DFT (LDA) gives ordered ZrIBr0.5Cl0.5 in #1 (remark: doubtful: the gap is so narrow that the bands may be inverted) an electron effective mass of 0.59 m_e.

DFT-PBEsol predicts that the silver sulfide(001) surface in #19 (3.5 Å film) has an ionization potential of 4.5 eV.

TM predicts that Li2S4SbSc in #10 has an electron effective mass of 0.71 m_e.

DFT (r2SCAN) predicts that the (100) surface of AuAg2Sn in I-4m2 (6.5 Å film) has a work function of 4.3 eV.

MACE-MPA-0 (machine-learned potential) gives Sc4IrCoNi2 in R-3m (remark: without LO-TO splitting) a highest zone-center phonon of 234 cm-1.

DFT (LDA) gives the Au3Co2Ti3(10-10) surface in #189 (5.9 Å film) a density of states within about 0.2 eV of the Fermi level of 1.205 states/eV per atom.

DFT (LDA) gives C3N3NbTi5 in #156 a density of states within about 0.4 eV of the Fermi level of 0.344 states/eV per atom.

DFT (r2SCAN) predicts that a Zr atom occupying a Ti lattice site (ZrTi) (next to 8 Rh and 4 Ti) in AuRh2Ti3 in #123 (1 in 12) has a substitution energy of 0.6 eV.